DFT results

With r2SCAN, we obtain for Ba2YScO5 (Cmc21) (remark: signs depend on the cell's orientation) an e15 of 0.27 C/m², an e24 of 0.15 C/m², an e31 of 0.35 C/m², an e32 of 0.20 C/m² and an e33 of 0.95 C/m². Calculations on SrCoRhO₆ (P1) with r2SCAN+U and HSE06 (remark: signs depend on the cell's orientation) yield an e11 of 0.15 C/m², an e12 of -0.25 C/m², an e13 of -0.16 C/m², an e14 of -0.23 C/m², an e15 of -0.03 C/m² and an e16 of 0.16 C/m². Calculations on La3Cu3Sb4 (I-43d) with r2SCAN (remark: signs depend on the cell's orientation) yield an e14 of -0.41 C/m². Calculations on Zn₂Fe₂OTe₃ (P4̄m2) with r2SCAN and PBEsol+U (remark: signs depend on the cell's orientation) yield an e15 of 0.44 C/m² and an e31 of -0.40 C/m².